Mn2Rh6B [Fm-3m]; PET-OMat-S (machine-learned potential); atomic volume: 13.3 Å³/atom
FeMn$_2$O$_9$Sr$_3$ [P3m1, No. 156], Na$_{\mathrm{Sr}}$ defect (site 2 of 3), on 1 of 9 sublattice sites; r2SCAN meta-GGA; electron spin polarization in an energy window around E$_F$: 39.27 %; total spin magnetic moment of the cell: 11 Bohr magnetons; highest spin moment of any atom: 2.906 Bohr magnetons
CScSeY [R3m, No. 160], (11$\bar{2}$0) slab, 5.4 Å thick film; GGA-PBEsol; surface energy γ: 1.51 J/m²
SSeZr [Pmn2$_1$, No. 31], two-dimensional structure, 5 layers thick; HSE06+D3 (remark: doubtful: the cell may not be fully relaxed); vertical height h between the lowest and highest atoms: 27.83 Å; mean interlayer spacing ⟨d⟩: 6.162 Å